[r²SCAN] F_O defect in amorphous InGaZnO4 with a low mass density of 4.75 g cm⁻³, charge +1, as a fluoride ion, with F bonded to Ga at 1.91 Å, Ga at 2.33 Å, In at 2.44 Å (remark: a learned potential made the glass): highest harmonic wavenumber of the defect's atoms, with the host held = 395 cm-1, Bader charge of that F = -0.80 e